Calculated properties

orthorhombic Cd₃TeS₂ (Cmc2₁), (0 1 0) slab by r2SCAN → surface energy γ 0.34 J/m^2
hexagonal Co₃Ni (P6₃/mmc), (101̄0) slab by r2SCAN → surface energy γ 2.44 J/m^2
orthorhombic ThCo₂Ni₃ (Cmmm), (2 0 1) slab by r2SCAN → surface energy γ 2.03 J/m^2
orthorhombic Ti₃SiN (Cmcm), (0 1 1) slab by r2SCAN → surface energy γ 2.40 J/m^2